Zn2SnSi2O8 (C2/m), neutral Zn-on-Si antisite, 26-atom cell by DFT-r2SCAN (remark: doubtful: the moment doesn't fit the electron count, so bands are partly filled on this k-mesh) → net spin magnetic moment per cell 1.5 μ_B, largest single-site spin moment (m_max) 0.265 μ_B